| compound | symmetry | system | theory | remark | result |
|---|---|---|---|---|---|
| HfSe2Te2Ti | P2/m | uniaxial strain ∥ [010]: +2% | optB88-vdW | - | calculated band gap 0.00 eV |
| CdInGaTe2S2 | P1 | - | DFT (r2SCAN) | - | electron effective mass 0.17 m_e |
| SSeTe2Zr2 | P3m1 | - | HSE06+D3(BJ) | - | elastic constant C33 61.81 GPa; elastic constant C44 20.91 GPa; Poisson's ratio (Hill average) 0.202 |
| NbTiVW | F-43m | - | MACE-MPA-0 (machine-learned potential) | without LO-TO splitting | highest zone-center phonon 250 cm-1 |
| Cs2Sr2PAs | P4mm | - | PET-OMat-S (machine-learned potential) | - | volume 41.1 Å³/atom |
| Hf2SnTa | Cmcm | - | MS0 | - | formation energy -0.26 eV/atom |
| In6Sb3SeTe2 | C2/m | using the Y6Sb3Te2Se cell parameters | DFT (r2SCAN) | - | density of states within about 0.4 eV of the Fermi level 0.344 states/eV per atom |
| As2BaCaLi2 | P-3m1 | using the Li2BaCaP2 cell parameters | optB88-vdW | without LO-TO splitting | highest zone-center phonon 448 cm-1 |